{"compound": "rutile TiO2", "system": "magnesium at the titanium position, net spin 0 μB at charge 0 and 1 μB at charge -1, in a metastable form at charge -1", "method": "HSE06", "remark": "the same atoms are lower as another defect; one charge is never the lowest (negative U); depends on the cell's size; such energies were too low in their lab check", "vertical photoionisation energy for electron release from charge state -1 [eV]": 1.37}
{"compound": "clean GaN(10-10) slab", "system": "band of the antisymmetric C-H stretch of CH3 bonded to N (the highest in wavenumber of 3 such; 2 modes per cell) at the reacting site after the step Hf(NMe2)4 → Hf(NMe2)3* + NMe2*, 1.0 nm² cell", "method": "r²SCAN+rVV10", "remark": "the product may have lower forms", "⟨d⟩ of the stretching bonds [angstrom]": 1.088, "Cartesian force constant of the bonded pair projected onto the bond axis [eV/Å²]": 30.8}